DFT results

WSe3O12 (C2, monoclinic), uniaxial strain ∥ [001]: +1% by HSE06 -> maximum first-shell bond length around oxygen 1.914 Å, average strain perpendicular to the loading direction -0.236 %
Ru2AgCu5 (P3m1), -3% uniaxial strain along [0001] by PET-OMat-S (machine-learned potential) -> strain energy 8.115 meV per atom, σ (uniaxial, tension positive) -6.532 GPa
LiFeC2O6 (R-3) by PBEsol+SOC (remark: not the ground state) -> largest single-site spin moment (m_max) 4.023 Bohr magnetons, largest orbital moment magnitude on any atom 0.021 Bohr magnetons
AlGaPAs (P3m1, trigonal), under biaxial strain of +3% in the (0001) plane by BEEF-vdW -> calculated band gap 0.69 eV
HfPt2S6 (P-31m) by LDA (remark: without LO-TO splitting) -> highest phonon wavenumber at q = 0 (without LO–TO splitting) 352 cm⁻¹
MoWNbSe6 (Cm, monoclinic), under biaxial strain of -3% in the (010) plane by mBEEF -> mean density of states in a window of roughly ±0.2 eV centred on EF 0.402 states/eV per atom
Ba2BiTaO6 (C2/m) by PBEsol -> median optical excitation energy 6.313 eV
Rh4La3Si4 (Immm, orthorhombic) by PET-OMAD-S (machine-learned potential) (remark: without LO-TO splitting) -> highest phonon wavenumber at q = 0 (without LO–TO splitting) 377 cm⁻¹